Computed values

## Cu2GeSSe2 (space group Cmc2_1)
r²SCAN+rVV10 results
density ρ: 5.36 g/cm3
E_hull (compound itself excluded from the hull): 34 meV per atom
cohesive energy per atom: 3.77 eV per atom

## PbGeS2 (space group Pmc21)
optB86b-vdW results
density ρ: 6.15 g/cm3
E_hull (compound itself excluded from the hull): 11 meV per atom

## PdZnZr (space group P6_3/mmc)
r2SCAN results
density ρ: 8.76 g/cm3
E_hull (compound itself excluded from the hull): -3 meV per atom
cohesive energy per atom: 4.35 eV per atom
total density of states (TDOS) at EF: 0.64 per eV per atom

## CuIn3Sr2 (space group Cm)
r²SCAN+rVV10 results
density ρ: 5.99 g/cm3
E_hull (compound itself excluded from the hull): 51 meV per atom
cohesive energy per atom: 3.11 eV per atom
total density of states (TDOS) at EF: 0.60 per eV per atom

## In2P2Sr (space group P6_3/mmc)
r²SCAN+rVV10 results
density ρ: 4.83 g/cm3
E_hull (compound itself excluded from the hull): -72 meV per atom
cohesive energy per atom: 3.65 eV per atom

## AgHg2InSe4 (space group I-42m)
r²SCAN+rVV10 results
density ρ: 6.89 g/cm3
E_hull (compound itself excluded from the hull): 13 meV per atom
cohesive energy per atom: 2.63 eV per atom
total density of states (TDOS) at EF: 0.00 per eV per atom

## Ruddlesden-Popper Sr3Mo2O7 (space group I4/mmm)
r2SCAN results
density ρ: 5.79 g/cm3
E_hull (compound itself excluded from the hull): 0 meV per atom
cohesive energy per atom: 5.75 eV per atom
total density of states (TDOS) at EF: 0.35 per eV per atom

## Cr10O15Sr (space group Cmce)
r2SCAN results
density ρ: 5.23 g/cm3
E_hull (compound itself excluded from the hull): 61 meV per atom
cohesive energy per atom: 5.43 eV per atom
total density of states (TDOS) at EF: 0.29 per eV per atom

## YAlO3 (space group Pnma)
r²SCAN+rVV10 results
density ρ: 5.39 g/cm3
E_hull (compound itself excluded from the hull): -18 meV per atom
cohesive energy per atom: 7.04 eV per atom
observed: density 5.35 g/cm³ (orthorhombic, single crystal, undoped)

## MgZnSn (space group F-43m)
r2SCAN results
density ρ: 5.34 g/cm3
cohesive energy per atom: 2.27 eV per atom
total density of states (TDOS) at EF: 0.192 per eV per atom

## Hg2Sr (space group P6/mmm)
r²SCAN+rVV10 results
density ρ: 9.75 g/cm3
E_hull (compound itself excluded from the hull): -48 meV per atom
cohesive energy per atom: 1.71 eV per atom
total density of states (TDOS) at EF: 0.55 per eV per atom

## TaZn2 (space group P6_3/mmc)
r2SCAN results
density ρ: 11.86 g/cm3
E_hull (compound itself excluded from the hull): -33 meV per atom
cohesive energy per atom: 3.79 eV per atom
total density of states (TDOS) at EF: 0.32 per eV per atom